Computed values

Formula	System	Method	Remark	Isotropic hf interaction constant a of ⁶⁹Ga [MHz]	Ga-69 dipolar hyperfine constant A_dip (A∥ = A_iso + 2A_dip) [MHz]
monoclinic Ga2O3	aluminum substituting for gallium paired with an oxygen interstitial (Al_Ga–O_i), charge +1, spin 1/2, on the Ga site with 6 O at a mean 2.00 Å, about C1 symmetry, nucleus: Ga with 6 O at 1.91 to 2.09 Å, 2.91 Å from the atom with the most spin	PBEsol on HSE06 geometries	the isotropic part lacks core polarization	-23.9	-0.10
hexagonal GaN	chromium substituting for gallium (Cr_Ga), charge +1, spin 1, about C3v symmetry, nucleus: Ga with 4 N at 1.93 to 1.99 Å, 3.2 Å from the atom with the most spin, mean of 6 alike	DD-PBE0 on HSE06 geometries	the isotropic part lacks core polarization	26.1	1.71